Simulation summary

bilayer of MoSSe (Se-Mo-S from the bottom) over MoSSe (S-Mo-Se from the bottom) along the sliding path from AbA BcB to AbA CaC, at +4% biaxial strain, sites lettered from the bottom, anions in capitals / DFT-LDA (remark: not checked against measurements) / shear domain-wall energy per unit length in the FK model 0.966 eV/nm / tensile DW energy (FK model) 1.563 eV/nm / tensile domain wall thickness in the FK model 4.94 nm